Calculated properties

We ran r2SCAN molecular dynamics on one impact of a neutral 48 eV Ar atom on graphite(0001) slab (incident along the normal, aimed at a point 0.1 Å from the highest C atom, on a line that passes 0.10 Å from C at the top and 1.36 Å from C at the top, slab at 0 K) (remark: one trajectory, not a mean) and found that its maximum penetration depth of Ar below the topmost surface atom (negative if above it) is -0.03 Å, its projectile–C distance of closest approach is 1.27 Å and its highest recoil energy among the slab's carbon atoms is 15.12 eV.